Computed values

[PBE+D3(BJ)] Zn2PI in R3m: average electron effective mass = 0.16 m0
[DFT (PBE)] Al2InGa5As8 in Cm: average electron effective mass = 0.03 m0
[r2SCAN meta-GGA] rhombohedral MgZnSe2 in R-3m: average electron effective mass = 0.24 m0
[PBE+D3(BJ)] rhombohedral BiSbTe3 in R-3m, 2D sheet, 1-layer-thick film: average electron effective mass = 0.10 m0
[optB88-vdW] Pb4S2SeTe in P2/m (remark: doubtful): average electron effective mass = 0.14 m0
[DFT (PBE)] rhombohedral TiBiAlRuO6 in R3: average electron effective mass = 3.40 m0
[PBE+D3(BJ)] InS in P63/mmc, sheet, 2 layers: average electron effective mass = 0.22 m0
[r2SCAN meta-GGA] β-ZrNCl, 2D sheet, 1-layer-thick film: average electron effective mass = 0.54 m0
[DFT-LDA] In2GeSiO7 in Cm: average electron effective mass = 0.30 m0
[PBE+D3(BJ)+U] trigonal Mg2CdZn3Se6 in P31m: average electron effective mass = 0.14 m0
[r2SCAN+D3(BJ)] rhombohedral BiSbSe2Te in R3m: average electron effective mass = 0.15 m0
[DFT-LDA] Cd2MgZn7Te10 in Pm: average electron effective mass = 0.08 m0